Computed values

1. trigonal Ge2SSe3 (space group No. 156), P_Se defect (site 1 of 3), 1 in every 12 substituted: PBE+D3(BJ) substitution energy E_sub 1.25 eV